Computed values

We ran DFT-PBEsol on the band of the O-H stretch of weakly hydrogen-bonded OH bonded to Si (one mode per cell) at the reacting site before the step O-MoCl4* + H2S → O-MoCl3(SH)* + HCl (earlier: MoCl5 binds at O-H and loses Cl as HCl) on α-cristobalite SiO2(101) with 4.9 single silanols per nm² (1.6 nm² cell) (remark: such values missed their lab check in r2SCAN+rVV10) and found that its ν̃_harm is 3491 cm⁻¹.